{"compound": "fluorite-type cobalt disilicide(110) surface", "system": "no spin", "method": "r2SCAN+rVV10", "surface energy [J/m²]": 2.22}